Computed values

- CuNd2CsSe4 (P2/m): HSE06 (remark: 4f moments left out) magnetization M 0.0 Bohr magnetons per atom
- CaCu5-type Cu5Y: r2SCAN magnetization M 0.0 Bohr magnetons per atom
- CdLi2SiSe4 (I-42m): r2SCAN magnetization M 0.0 Bohr magnetons per atom
- L12 AlCu3: r2SCAN magnetization M 0.0 Bohr magnetons per atom
- Hf2Sb2N (P-3m1): r2SCAN magnetization M 0.0 Bohr magnetons per atom
- Al2Se3 (Cc): r²SCAN+rVV10 magnetization M 0.0 Bohr magnetons per atom
- Ni6Fe2O9 (R-3): HSE06 magnetization M 0.0 Bohr magnetons per atom
- HfCdCu2S4 (I-4): r2SCAN magnetization M 0.0 Bohr magnetons per atom
- Al2Hg2Ni3 (I4/mmm): r2SCAN magnetization M 0.0 Bohr magnetons per atom
- Sn7Cr2V7CsSb4 (Cmmm): r²SCAN+rVV10 (remark: the magnetic order is undecided) magnetization M 0.1 Bohr magnetons per atom
- HfZnGaAl (Pmmm): r2SCAN magnetization M 0.0 Bohr magnetons per atom
- Ba24Co7O40C (P-4m2): r²SCAN+U magnetization M 0.1 Bohr magnetons per atom